Simulation summary

Formula  Space group  Case  Functional  Surface energy [J m⁻²]
CdIn2GeAs4  I-42m  (211)-oriented surface  r2SCAN+rVV10  0.77